Calculated properties

mu-Nb6Ni7 by PET-OMat-S (machine-learned potential) => energy of formation -0.22 eV/atom
Ca4AsSe2Cl [I4/mmm] by r2SCAN => bulk modulus 46 GPa